First-principles data

With r²SCAN, we obtain for Ti3SnN (space group Pm-3m) a density of 6.17 g/cm³, an energy above competing phases of 96 meV/atom, a cohesive energy of 5.40 eV/atom and a states at Fermi level of 0.74 per eV per atom.

Calculations on PdTe5 (space group P-3m1) with r²SCAN yield a density of 7.19 g/cm³, an energy above competing phases of 67 meV/atom, a cohesive energy of 2.68 eV/atom and a states at Fermi level of 0.39 per eV per atom.

With rev-vdW-DF2, we obtain for Cu2Te3 (space group C2/m) a density of 7.29 g/cm³, an energy above competing phases of 30 meV/atom and a states at Fermi level of 0.41 per eV per atom.

With r²SCAN, we obtain for YAlTeO6 (space group P-31c) a density of 5.28 g/cm³, an energy above competing phases of -11 meV/atom and a cohesive energy of 5.60 eV/atom.

With r²SCAN, we obtain for BaCuN (space group C2/c) a density of 5.76 g/cm³, an energy above competing phases of -37 meV/atom, a cohesive energy of 4.06 eV/atom and a states at Fermi level of 0.02 per eV per atom.

With r2SCAN+rVV10, we obtain for Ca5P8 (space group C2/m) a density of 2.57 g/cm³, an energy above competing phases of -42 meV/atom and a cohesive energy of 4.12 eV/atom.

Calculations on AlSi2P (space group I-42d) with r²SCAN yield a density of 2.29 g/cm³, an energy above competing phases of 367 meV/atom and a cohesive energy of 4.08 eV/atom.

Calculations on ZnPdTeO6 (space group P-31c) with r2SCAN+rVV10 yield a density of 6.62 g/cm³, an energy above competing phases of -7 meV/atom and a cohesive energy of 3.92 eV/atom.

Calculations on PbSiO4 (space group I-4) with r²SCAN yield a density of 4.63 g/cm³, an energy above competing phases of 223 meV/atom and a cohesive energy of 4.91 eV/atom.

With r²SCAN, we obtain for CdCN2 (space group R-3m) a density of 4.79 g/cm³, an energy above competing phases of -13 meV/atom and a cohesive energy of 4.59 eV/atom.

With r²SCAN, we obtain for MnNiRhIn (space group F-43m) a density of 9.40 g/cm³, an energy above competing phases of 41 meV/atom, a cohesive energy of 4.28 eV/atom and a states at Fermi level of 0.26 per eV per atom.

Calculations on α-Li2O with r2SCAN+rVV10 yield a density of 2.08 g/cm³, an energy above competing phases of -737 meV/atom and a cohesive energy of 4.03 eV/atom. In experiments on it, the density is 2013 kg/m³, or 2.013 g/cm³ (298 K) and the cohesive energy is 4.01 eV per atom (heats of formation).